Computed values

We ran r²SCAN on Ar at the Σ3 (110) twist grain boundary in bcc Mo (one solute atom per 0.84 nm²) (remark: this method missed its lab check) and found that its segregation energy at the most stable site, relative to a substitutional site in bulk Mo (negative = favorable segregation) is -0.66 eV.